{"formula": "regular Si-O bond near the interface of HfO2/SiO2 on Si(110)", "case": "1.0 Å into the amorphous SiO2 from interface 1, the upper (110) face of Si against SiO2, total charge 0, reaction: among the atoms of Si-O + H2, a step that breaks H-H and forms O-H and Si-H", "xc": "HISS", "remark": "one path at one site in one model; a more direct path may be much lower; may include a change elsewhere in the stack; not checked against measurements", "relative energy of the transition state (zero: separated neutral site and H2 gas molecule) [eV]": 2.43}